{"formula": "MoCo", "sg": "P4/mmm", "xc": "DFT (LDA)", "density of states within about 0.2 eV of the Fermi level [states/eV per atom]": 0.616, "mean Fermi velocity [10⁵ m/s]": 5.499}